Simulation summary

PET-OMat-S (machine-learned potential) predicts that intermetallic Sc₂Ag₃ in I4/mmm, #139 has a lowest optical phonon frequency at Γ (imaginary shown as negative) of 85.58 cm^-1.

EAM (force field) gives intermetallic Fe₃Co₂ in I4/mmm, #139 a lowest optical phonon frequency at Γ (imaginary shown as negative) of 169.5 cm^-1.

PET-MAD-S 1.6 (machine-learned potential) predicts that intermetallic Ta₂WMo₂ in Fmm2, #42 has a lowest optical phonon frequency at Γ (imaginary shown as negative) of 65.93 cm^-1.

DFT (PBEsol) predicts that intermetallic IrCu₃ in R3̄m, #166 has a lowest optical phonon frequency at Γ (imaginary shown as negative) of 73.56 cm^-1.